r2SCAN-D4//ωB97X-D3(BJ) predicts that the gas-phase dissociative ionization e⁻ + Sc(NHMe)3 → Sc(NHMe)2 + NHMe⁺ (rearranged) + 2 e⁻ (remark: not checked against measurements) has a thermodynamic energy threshold E_thr at 0 K of 10.00 eV. r2SCAN-D4//ωB97X-D3(BJ) gives the gas-phase dissociative electron attachment e⁻ + Y(NH2)(OEt)2 → Y(NH2)(OEt) + OEt⁻ (remark: not checked against measurements) a thermodynamic energy threshold E_thr at 0 K of 3.07 eV. B2GP-PLYP-D3(BJ)//ωB97X-D3(BJ) predicts that the gas-phase dissociative ionization e⁻ + Si(NMe2)(OMe)2 → Si(OMe)2 + NMe2⁺ (rearranged) + 2 e⁻ (remark: not checked against measurements) has a thermodynamic energy threshold E_thr at 0 K of 7.69 eV. r2SCAN-D4//ωB97X-D3(BJ) gives the gas-phase dissociative electron attachment e⁻ + NbCl5(NMe3) → NbCl5⁻ + NMe3 (remark: not checked against measurements) a thermodynamic energy threshold E_thr at 0 K of -2.10 eV. B2GP-PLYP-D3(BJ)//ωB97X-D3(BJ) gives the gas-phase ion-pair formation e⁻ + MoO2H(iPr-amd) → Mo(O)H(iPr-amd)⁺ + O⁻ + e⁻ (iPr-amd: N,N'-diisopropylacetamidinato) (remark: not checked against measurements) a thermodynamic energy threshold E_thr at 0 K of 11.58 eV. ωB97M-V//ωB97X-D3(BJ) gives the gas-phase dissociative electron attachment e⁻ + LaCp2(SiH3) → LaCp2 + SiH3⁻ (remark: not checked against measurements) a thermodynamic energy threshold E_thr at 0 K of 1.25 eV. CCSD(T)//ωB97X-D3(BJ) predicts that the gas-phase dissociative ionization e⁻ + W(OMe)3 → W(OMe)2⁺ + OCH3 + 2 e⁻ (remark: not checked against measurements) has a thermodynamic energy threshold E_thr at 0 K of 10.16 eV. CCSD(T)//ωB97X-D3(BJ) gives the gas-phase ion-pair formation e⁻ + WO2H(OiPr) → W(O)H(OiPr)⁺ + O⁻ + e⁻ (remark: not checked against measurements; some of this molecule's thresholds have a large triples correction) a thermodynamic energy threshold E_thr at 0 K of 13.63 eV. r2SCAN-D4//ωB97X-D3(BJ) predicts that the gas-phase ion-pair formation e⁻ + Co(CO)2(NO)(NCMe) → Co(CO)2(NCMe)⁺ (rearranged) + NO⁻ + e⁻ (NCMe: acetonitrile) (remark: not checked against measurements) has a thermodynamic energy threshold E_thr at 0 K of 8.41 eV. CCSD(T)//ωB97X-D3(BJ) predicts that the gas-phase dissociative electron attachment e⁻ + TiCl3(OEt) → TiCl2(OEt) + Cl⁻ (remark: not checked against measurements; some of this molecule's thresholds have a large triples correction) has a thermodynamic energy threshold E_thr at 0 K of 0.60 eV. B2GP-PLYP-D3(BJ)//ωB97X-D3(BJ) gives the gas-phase dissociative electron attachment e⁻ + RhCp(vtms)(CO) → Rh(vtms)(CO) + Cp⁻ (vtms: vinyltrimethylsilane) (remark: not checked against measurements) a thermodynamic energy threshold E_thr at 0 K of 2.06 eV. CCSD(T)//ωB97X-D3(BJ) gives the gas-phase dissociative electron attachment e⁻ + Te(NEtMe)2 → Te(NEtMe)⁻ + NEtMe (remark: not checked against measurements) a thermodynamic energy threshold E_thr at 0 K of 0.13 eV. CCSD(T)//ωB97X-D3(BJ) gives the gas-phase dissociative ionization e⁻ + SnCl3(OEt) → SnCl3⁺ + OEt + 2 e⁻ (remark: not checked against measurements; a structure keeps a stray imaginary mode) a thermodynamic energy threshold E_thr at 0 K of 11.89 eV. PBE0-D3(BJ)//ωB97X-D3(BJ) predicts that the gas-phase dissociative ionization e⁻ + SiH(NMe2)3 → SiH(NMe2)2 + NMe2⁺ (rearranged) + 2 e⁻ (remark: not checked against measurements) has a thermodynamic energy threshold E_thr at 0 K of 9.79 eV. ωB97M-V//ωB97X-D3(BJ) predicts that the gas-phase dissociative electron attachment e⁻ + IrCp(CO)(NCMe) → IrCp(NCMe)⁻ + CO (NCMe: acetonitrile) (remark: not checked against measurements; far from the other functionals) has a thermodynamic energy threshold E_thr at 0 K of 0.96 eV. CCSD(T)//ωB97X-D3(BJ) gives the gas-phase dissociative ionization e⁻ + Te(NH2)(NEt2) → Te(NEt2) + NH2⁺ + 2 e⁻ (remark: not checked against measurements) a thermodynamic energy threshold E_thr at 0 K of 13.33 eV. CCSD(T)//ωB97X-D3(BJ) gives the gas-phase dissociative electron attachment e⁻ + SnH3(NEt2) → SnH2(NEt2)⁻ + H (remark: not checked against measurements) a thermodynamic energy threshold E_thr at 0 K of 1.11 eV. ωB97M-V//ωB97X-D3(BJ) predicts that the gas-phase dissociative electron attachment e⁻ + NbF4(NEtMe) → NbF4⁻ + NEtMe (remark: not checked against measurements) has a thermodynamic energy threshold E_thr at 0 K of 1.32 eV. CCSD(T)//ωB97X-D3(BJ) gives the gas-phase dissociative ionization e⁻ + GeMe2(NMe2) → GeMe(NMe2)⁺ + CH3 + 2 e⁻ (remark: not checked against measurements) a thermodynamic energy threshold E_thr at 0 K of 9.31 eV. B2GP-PLYP-D3(BJ)//ωB97X-D3(BJ) predicts that the gas-phase dissociative ionization e⁻ + As(NEt2)2(OH) → As(NEt2)2⁺ + OH + 2 e⁻ (remark: not checked against measurements) has a thermodynamic energy threshold E_thr at 0 K of 9.11 eV. r2SCAN-D4//ωB97X-D3(BJ) gives the gas-phase dissociative electron attachment e⁻ + InCl(NMe3) → In(NMe3)⁻ (as loosely held pieces) + Cl (remark: not checked against measurements; another form is lower in this method) a thermodynamic energy threshold E_thr at 0 K of 4.44 eV. B2GP-PLYP-D3(BJ)//ωB97X-D3(BJ) gives the gas-phase dissociative ionization e⁻ + HfF2(NMe2)2 → HfF2(NMe2) + NMe2⁺ (rearranged) + 2 e⁻ (remark: not checked against measurements) a thermodynamic energy threshold E_thr at 0 K of 9.83 eV. r2SCAN-D4//ωB97X-D3(BJ) gives the gas-phase dissociative electron attachment e⁻ + YCl2(NEt2) → YCl(NEt2)⁻ (rearranged) + Cl (remark: not checked against measurements) a thermodynamic energy threshold E_thr at 0 K of 4.59 eV. r2SCAN-D4//ωB97X-D3(BJ) gives the gas-phase ion-pair formation e⁻ + MnCp(CO)(NH3) → Mn(CO)(NH3)⁺ + Cp⁻ + e⁻ (remark: not checked against measurements; a ground state's spin is unsure) a thermodynamic energy threshold E_thr at 0 K of 7.40 eV. B2GP-PLYP-D3(BJ)//ωB97X-D3(BJ) gives the gas-phase dissociative ionization e⁻ + La(NH2)(NMe2)2 → La(NMe2)2⁺ + NH2 + 2 e⁻ (remark: not checked against measurements) a thermodynamic energy threshold E_thr at 0 K of 8.55 eV. CCSD(T)//ωB97X-D3(BJ) predicts that the gas-phase ion-pair formation e⁻ + TaEtCl4 → TaCl4⁻ + C2H5⁺ + e⁻ (remark: not checked against measurements; a ground state's spin is unsure) has a thermodynamic energy threshold E_thr at 0 K of 8.52 eV. r2SCAN-D4//ωB97X-D3(BJ) gives the gas-phase dissociative ionization e⁻ + MgH(NEt2) → Mg(NEt2) + H⁺ + 2 e⁻ (remark: not checked against measurements) a thermodynamic energy threshold E_thr at 0 K of 16.48 eV. r2SCAN-D4//ωB97X-D3(BJ) predicts that the gas-phase ion-pair formation e⁻ + WCl5(OSiMe3) → WCl4(OSiMe3)⁺ + Cl⁻ + e⁻ (remark: not checked against measurements) has a thermodynamic energy threshold E_thr at 0 K of 6.51 eV. PBE0-D3(BJ)//ωB97X-D3(BJ) predicts that the gas-phase dissociative electron attachment e⁻ + P(NH2)(NHtBu)2 → P(NHtBu)2 + NH2⁻ (remark: not checked against measurements) has a thermodynamic energy threshold E_thr at 0 K of 2.76 eV. CCSD(T)//ωB97X-D3(BJ) gives the gas-phase ion-pair formation e⁻ + PhPO3H2 → C6H6O2P⁺ (SMILES O=[P](O)c1ccccc1) + OH⁻ + e⁻ (parent molecule: phenylphosphonic acid) (remark: not checked against measurements) a thermodynamic energy threshold E_thr at 0 K of 10.24 eV. CCSD(T)//ωB97X-D3(BJ) gives electron-impact ion-pair formation from the gas-phase AlF3–tetrahydrofuran adduct, giving AlF3⁻ and the THF radical cation with the electron scattered (thf: tetrahydrofuran) (remark: not checked against measurements) a thermodynamic energy threshold E_thr at 0 K of 10.16 eV. CCSD(T)//ωB97X-D3(BJ) gives the gas-phase dissociative electron attachment e⁻ + TeCl(NiPr2) → TeCl + NiPr2⁻ (remark: not checked against measurements) a thermodynamic energy threshold E_thr at 0 K of 1.23 eV.